First-principles data

At the RPBE on r2SCAN geometries level, vacancy-mediated Ag diffusion in AlRu (Pm3̄m, #221) (occupying the Al lattice site, associated with a missing Al atom) (remark: not checked against measurements; a structure wasn't relaxed in its final electronic state; a lower, disordered structure isn't counted; the vacancy wasn't relaxed in its final electronic state) shows an E_b(solute–vacancy), with E_b > 0 for attraction of 0.49 eV.